formula	space group	system	functional	remark	result	measured
orthorhombic Al5GaNi6	Cmmm	neutral V_Al (site 2 of 3), 36-atom simulation cell, with respect to the elemental phases	HSE06 hybrid DFT	doubtful: it includes the strain energy of another functional's geometry	E_form 2.7 eV	-
orthorhombic ordered In0.875Al0.125P0.5As0.5	Cmm2	neutral P_As (next to 4 In), 32-atom simulation cell, with respect to the elemental phases	AM05	doubtful: it includes the strain energy of another functional's geometry	E_form 0.0 eV	-
rhombohedral InCu2ScO4	R-3m	neutral Cu_Sc, 32 atoms per supercell	LAK	doubtful	net spin magnetisation per cell 2 μ_B	-
tetragonal SnCdNaKS4 (1 0 0) surface	I-4	17.4 Å thick film	sX-LDA	-	theoretical direct gap Eg,dir 2.428 eV	-
triclinic NbOBr2	P-1	nanosheet, layer count 1	DFT-LDA	-	average electron effective mass 0.66 m_e	-
tetragonal Zn4Pd5Ta (1 1 0) surface	P4/mmm	8.0 Å thick film	r2SCAN meta-GGA	-	surface formation energy 1.7 J/m^2	-
monoclinic SbSe2	C2/m	-	r²SCAN+D3(BJ)	-	theoretical direct gap Eg,dir 0.994 eV	-
orthorhombic IrSbS (0 1 0) surface	Pca2_1	18.1 Å thick film	SCAN+rVV10	-	theoretical direct gap Eg,dir 0.576 eV	-
AgNCS	P21/m	-	SevenNet-l3i5+D3(BJ) (machine-learned potential)	-	heat of formation 0.2 eV/atom	AgNCS (thiocyanate, C2/c): formation enthalpy = 21 kcal/mol (298 K)
Zr3PtN	Cmcm	-	DFT (PBEsol)	-	bulk elastic modulus 183 GPa	-
Li3LaNb4O12	Im-3	Bi substituting for Nb, 1 in 8	r²SCAN+SOC	-	D(E) averaged from about 0.4 eV below to about 0.4 eV above EF 0.114 states/eV per atom	-
SnSi4C2Ge3	Imm2	-	DFT (PBEsol)	-	lowest optical-branch frequency at the BZ center (negative for an imaginary mode) 44.69 cm-1	-
D03 WTa3	-	-	r²SCAN+SOC	-	theoretical bandgap 0.0 eV	-
cubic Pd3NdS4	Pm-3n	neutral H_i, 32-atom simulation cell, with respect to the elemental phases	r2SCAN meta-GGA	doubtful: it includes the strain energy of another functional's geometry	E_form 0.6 eV	-
orthorhombic ordered Cd0.8Hg0.2S0.8Se0.2 (0 1 0) surface	Imm2	8.3 Å thick film	PBEsol+D3(BJ)	doubtful: it includes the strain energy of another functional's geometry	surface formation energy 0.6 J/m^2	-
ordered SnS1.5Te0.5	-	Bi_Sn (next to 4 S and 2 Te) in a sheet, 1 of 12 replaced	N12	doubtful	net spin magnetisation per cell 0.467 μ_B; maximum spin magnetic moment on a single atom 0.050 μ_B	-
monoclinic ordered MoS0.6Se1.4	Cm	nanosheet, layer count 1	r2SCAN meta-GGA	-	average electron effective mass 0.49 m_e	-
tetragonal Ni8Ca	I4/mmm	neutral V_Ni (next to 2 Ca and 10 Ni), 27 atoms per supercell	r2SCAN meta-GGA	-	D(E) averaged from about 0.4 eV below to about 0.4 eV above EF 1.090 states/eV per atom; spin polarisation in the vicinity of the Fermi level -72.12 %; net spin magnetisation per cell 13.94 μ_B; maximum spin magnetic moment on a single atom 0.755 μ_B	-
tetragonal InPd6Ti	P4/mmm	-	r2SCAN meta-GGA	-	a 3.949 angstrom; c-axis lattice parameter 7.883 angstrom	-
monoclinic Sn2Au2Sr (0 1 0) surface	P2_1/m	4.6 Å thick film	r2SCAN meta-GGA	-	nearest-neighbor distance averaged over all atoms 2.802 angstrom; slab thickness between the outermost nuclei 2.976 angstrom; min. internuclear distance 2.696 angstrom	-
orthorhombic La3CaTe4	Cmmm	neutral V_Te (next to 2 Ca and 4 La), 32-atom simulation cell, with respect to the elemental phases	DFT (PBEsol)	-	E_form 4.0 eV	-
tetragonal AgRbC2 (1 1 0) surface	P4/mmm	12.6 Å thick film	DFT (PBEsol)	-	theoretical direct gap Eg,dir 2.440 eV	-
defect antifluorite CoLi6O4	-	Na_Li (site 2 of 2), 1 of 24 replaced	Hartree-Fock	-	net spin magnetisation per cell 12 μ_B; maximum spin magnetic moment on a single atom 2.780 μ_B	-
monoclinic ordered Mg0.5Zn0.5S0.75Te0.25	Cm	-	r2SCAN meta-GGA	doubtful	hole effective mass (harmonic mean over directions) 0.475 m_e	-